DFT results

crystal; space group; system; method; remark; result
copper dialuminide (CuAl₂); No. 140; substitutional-interstitial W-O pair (W on the Al site), θ phase structure, 96-site supercell, 2.22 Å apart, sharing no host neighbours, O beside 3 Al; r2SCAN; leaves out electrons at density maxima between the atoms; "Bader charge of W -0.65 e; Bader charge of O -1.72 e"
W atom dissolved interstitially in amorphous SiO₂; -; charge +1, mean over cells' lowest sites; r2SCAN; a learned potential made the glass; "Bader charge of W 1.42 e; net spin moment 2 μB"
Mo(110), with half a layer of O in threefold hollows (2×1); -; W atom (bonded to 5 Cl, and to O of the surface) of intact adsorbed WCl5, coverage 0.89 per nm²; r2SCAN on r2SCAN+rVV10 geometries; "partly dissociated, with a bond stretched by over 18%; at best metastable, as a reacted form is lower"; "Bader charge of W (ground state) 2.08 e; local spin moment of W (ground state) 1.37 μB"
bare Co(0001); -; "W atom (in Cl4W; bonded to 4 Cl, and to 5 Co of the surface) of reacted WCl6 (split into Cl4W (on Co) and 2 × Cl (on Co)), coverage 1.19 per nm²"; r2SCAN on r2SCAN+rVV10 geometries; other products may be lower; "Bader charge of W (ground state) 1.47 e; Bader charge of W (with the core hole, counting its charge) 1.01 e; local spin moment of W (ground state) -0.97 μB; local spin moment of W (with the core hole) 1.10 μB; adsorbate's gain of Bader electrons with the core hole (which overstates the charge transfer) 1.29"